## Al1 Ga1 O6 Sc2 [R3, no. 146], +1.2% (0001) biaxial strain
SevenNet-l3i5 (machine-learned potential) results
ΔE vs. the undeformed cell: 3.719 meV atom⁻¹
mean in-plane stress (negative in compression): 4.673 GPa

## Ga1 In1 N5 Sc3 [Cm, no. 8], +2.4% (001) biaxial strain
DFT (PBEsol) results
ΔE vs. the undeformed cell: 13.51 meV atom⁻¹
mean in-plane stress (negative in compression): 7.624 GPa

## m-zirconium oxide, +1.5% (001) biaxial strain
rigid-ion Morse (force field) results
ΔE vs. the undeformed cell: 8.704 meV atom⁻¹
mean in-plane stress (negative in compression): 7.824 GPa

## Mo2C (molybdenum hemicarbide) [Pbcn, no. 60], +2% (001) biaxial strain
MACE-MPA-0 (machine-learned potential) results
ΔE vs. the undeformed cell: 13.98 meV atom⁻¹
mean in-plane stress (negative in compression): 8.816 GPa

## SrZn2Sb2 [P-3m1], -1.5% uniaxial strain along [11-20]
SevenNet-l3i5 (machine-learned potential) results
ΔE vs. the undeformed cell: 0.917 meV atom⁻¹
applied uniaxial stress (σ > 0 for tension): -0.701 GPa

## C4 Hf1 Si2 Ti1 [P3m1, no. 156], -3% (0001) biaxial strain
PET-OMAD-S (machine-learned potential) results
ΔE vs. the undeformed cell: 25.08 meV atom⁻¹
mean in-plane stress (negative in compression): -11.66 GPa

## Al1 In2 P3 [P3m1, no. 156], -1% (11-20) biaxial strain
PET-OMat-S (machine-learned potential) results
ΔE vs. the undeformed cell: 2.074 meV atom⁻¹
mean in-plane stress (negative in compression): -1.359 GPa

## Ba1 O6 Sr1 Zr2 [P4/mmm, no. 123], +1.2% (001) biaxial strain
DFT (r2SCAN) results
ΔE vs. the undeformed cell: 4.385 meV atom⁻¹
mean in-plane stress (negative in compression): 4.212 GPa

## ScAlO3 [C2/m], -1% uniaxial strain along [010]
DFT (PBE) results
ΔE vs. the undeformed cell: 1.087 meV atom⁻¹
applied uniaxial stress (σ > 0 for tension): -3.010 GPa

## Al1 Fe2 Mo1 [I4/mmm, no. 139], +2.25% (001) biaxial strain
MACE-MPA-0 (machine-learned potential) results
remark: doubtful
ΔE vs. the undeformed cell: 9.766 meV atom⁻¹
mean in-plane stress (negative in compression): 5.516 GPa

## TaNbC [P2/m], -0.5% biaxial strain in the (001) plane
PET-OMat-S (machine-learned potential) results
ΔE vs. the undeformed cell: 0.969 meV atom⁻¹
mean in-plane stress (negative in compression): -2.179 GPa

## C54 titanium disilicide [Fddd, no. 70], +2.25% equibiaxial strain in (001), other strain components zero
PET-OMAD-S (machine-learned potential) results
ΔE vs. the undeformed cell: 12.69 meV atom⁻¹
mean in-plane stress (negative in compression): 6.228 GPa

## N2 O3 Zr3 [Cmc2_1, no. 36], +1.5% (001) biaxial strain
DFT (PBEsol) results
ΔE vs. the undeformed cell: 7.044 meV atom⁻¹
mean in-plane stress (negative in compression): 5.317 GPa

## Fe4PtNi3 [P4/mmm], +2.25% shear strain between [001] and [110]
EAM (force field) results
ΔE vs. the undeformed cell: 1.753 meV atom⁻¹
stress in shear: 2.171 GPa

## C2 In2 Mn3 Re3 [P4mm, no. 99], +1% (110) biaxial strain
SevenNet-l3i5 (machine-learned potential) results
remark: not the ground state
ΔE vs. the undeformed cell: 2.467 meV atom⁻¹
mean in-plane stress (negative in compression): 2.864 GPa

## HgZnSe2 [P3m1], +0.8% biaxial strain in the (10-10) plane
DFT (r2SCAN) results
ΔE vs. the undeformed cell: 0.790 meV atom⁻¹
mean in-plane stress (negative in compression): 0.678 GPa

## demicheleite-(Cl) (bismuth thiochloride), [001] axis strained uniaxially by +4.5%
optB88-vdW results
ΔE vs. the undeformed cell: 1.400 meV atom⁻¹
applied uniaxial stress (σ > 0 for tension): 0.325 GPa

## Co2 Ge4 Ni1 Pd1 [Pm, no. 6], [010] axis strained uniaxially by +1%
PET-OMat-S (machine-learned potential) results
ΔE vs. the undeformed cell: 0.219 meV atom⁻¹
applied uniaxial stress (σ > 0 for tension): 0.483 GPa

## LaRu3Si2 [P6/mmm], +2.4% biaxial strain in the (0001) plane
PET-OMAD-S (machine-learned potential) results
ΔE vs. the undeformed cell: 5.099 meV atom⁻¹
mean in-plane stress (negative in compression): -0.254 GPa

## Ga4Al4N5P3 [Pm], -2.25% uniaxial strain along [001], other dimensions held
DFT (PBE) results
ΔE vs. the undeformed cell: 6.324 meV atom⁻¹
applied uniaxial stress (σ > 0 for tension): -6.288 GPa

## O5 Si1 W1 [Pm, no. 6], +0.5% (001) biaxial strain
rev-vdW-DF2 results
ΔE vs. the undeformed cell: 0.193 meV atom⁻¹
mean in-plane stress (negative in compression): 0.540 GPa

## Ba1 Nb2 O6 Sr1 [P4/mmm, no. 123], +1% (100) biaxial strain
DFT (PBE) results
remark: doubtful
ΔE vs. the undeformed cell: 3.075 meV atom⁻¹

## monoclinic dirubidium molybdate, [100] axis strained uniaxially by +2.25%
PET-OMAD-S (machine-learned potential) results
ΔE vs. the undeformed cell: 1.039 meV atom⁻¹
applied uniaxial stress (σ > 0 for tension): 0.719 GPa

## Ge1 Hf1 O4 [Cmmm, no. 65], [001] axis strained uniaxially by -2.4%
SevenNet-l3i5 (machine-learned potential) results
ΔE vs. the undeformed cell: 6.687 meV atom⁻¹
applied uniaxial stress (σ > 0 for tension): -8.014 GPa

## MgAl2O4 spinel [Fd-3m], -1.5% biaxial strain in the (001) plane
PET-OMat-S (machine-learned potential) results
ΔE vs. the undeformed cell: 3.591 meV atom⁻¹
mean in-plane stress (negative in compression): -3.760 GPa

## K5CuSb2 [R-3m], +2.4% biaxial strain in the (0001) plane
r2SCAN+D3(BJ)-ATM results
ΔE vs. the undeformed cell: 5.766 meV atom⁻¹
mean in-plane stress (negative in compression): 1.053 GPa

## Ge4 Ni2 Pt1 Ru1 [Pm, no. 6], +1.5% (010) biaxial strain
DFT (LDA) results
remark: doubtful
ΔE vs. the undeformed cell: 3.355 meV atom⁻¹

## NiCu [I41/amd], +0.75% biaxial strain in the (001) plane
EAM (force field) results
ΔE vs. the undeformed cell: 0.535 meV atom⁻¹
mean in-plane stress (negative in compression): 0.973 GPa

## ordered Sn0.5Ge0.5Te [P4/mmm, no. 123], +3% equibiaxial strain in (001), other strain components zero
vdW-DF2 results
ΔE vs. the undeformed cell: 17.44 meV atom⁻¹
mean in-plane stress (negative in compression): 2.526 GPa

## N8 Pb1 Si5 [R-3m, no. 166], +0.75% (0001) biaxial strain
SevenNet-l3i5 (machine-learned potential) results
ΔE vs. the undeformed cell: 1.871 meV atom⁻¹
mean in-plane stress (negative in compression): 4.046 GPa

## I1 La1 S4 Sc2 [P4/mmm, no. 123], [100] axis strained uniaxially by -1%
PET-OMAD-S (machine-learned potential) results
ΔE vs. the undeformed cell: 0.408 meV atom⁻¹
applied uniaxial stress (σ > 0 for tension): -0.400 GPa

## CoNi3Si4 [Pm], +2% uniaxial strain along [010]
CHGNet 0.3.0 (machine-learned potential) results
remark: doubtful: it relaxed to a cell whose proportions differ from the given one's by over 8%
ΔE vs. the undeformed cell: 0.976 meV atom⁻¹
applied uniaxial stress (σ > 0 for tension): 1.460 GPa